First-principles data

Crystal  Symmetry  System  Method  Remark  Surface energy [J m⁻²]
Ti2SiC  P63/mmc  (10-10) surface  DFT-r2SCAN  -  1.93
Mg2InSbN4  Pmn21  (010) surface  DFT-r2SCAN  -  1.21
Bi16O25  #121  (1 1 2) slab  r2SCAN+rVV10  perhaps lowered by a distortion  0.53
cobalt blue (CoAl2O4)  -  (1 0 0) slab  DFT-r2SCAN  -  1.73
phosphorus pentafluoride (PF5)  #194  (20-21) slab  r2SCAN+rVV10  -  0.11
LaNiGe3  #65  (0 1 1) slab, nonmagnetic calculation  DFT-r2SCAN  -  1.13
Cr2VO6  #136  (2 1 0) slab  DFT-r2SCAN  -  1.00
Hg3Bi4Sb2  #2  (1 0 0) slab  r2SCAN+rVV10  -  0.50
Ti2NbSi  #63  (0 1 0) slab  DFT-r2SCAN  -  2.24
SrAl2Sb2O7  R-3  (11-23) surface  DFT-r2SCAN  may be polar  0.96
LaIr3Ge2  #191  (20-21) slab  DFT-r2SCAN  -  1.40
Ti3ZnN  Cmcm  (130) surface  DFT-r2SCAN  -  2.05
Ba2CrO5  #12  (2 0 -1) slab, nonmagnetic calculation  DFT-r2SCAN  -  0.35
Ca3MgTe4  R-3m  (01-15) surface  DFT-r2SCAN  -  0.41
Mg2Rh3Bi  #164  (11-20) slab  DFT-r2SCAN  -  1.20
Sr2Mg(CO3)3  #159  (10-12) slab  DFT-r2SCAN  -  0.67
Mn2Ga5  P4/mbm  (310) surface  DFT-r2SCAN  -  0.99
Cs2AgNbS4  #70  (0 1 2) slab  r2SCAN+rVV10  -  0.26
KBaP  #216  (1 1 1) slab  DFT-r2SCAN  may be polar  0.37
Ca3AlSb3  Pnma  (102) surface  DFT-r2SCAN  -  0.61
Na2LiP  #194  (10-10) slab  r2SCAN+rVV10  -  0.48
Ti4Ni4Ge7  #139  (3 1 0) slab, nonmagnetic calculation  DFT-PBEsol  -  1.75
Ti3Zn2O  #213  (2 2 1) slab  DFT-r2SCAN  -  1.93
Fe5Sn7  #107  (1 0 1) slab  DFT-r2SCAN  -  0.72
Mg3ZnS4  #31  (1 0 0) slab  DFT-r2SCAN  -  0.60
Fe13Pt3  #221  (1 1 1) slab  DFT-r2SCAN  -  2.42
AlSiCN  P3m1  (01-13) surface  r2SCAN+rVV10  may be polar  3.27
TmMnSi  #62  (0 0 1) slab  DFT-r2SCAN  -  1.70
CuAuSn  I4/mmm  (114) surface  r2SCAN+rVV10  -  1.12
lanthanum cobaltite (LaCoO3)  #15  (1 1 -1) slab  DFT-r2SCAN  -  1.19
Ti4CO5  #12  (4 0 1) slab  DFT-r2SCAN  -  1.10
Na4LiF5  #71  (0 1 0) slab  DFT-r2SCAN  -  0.34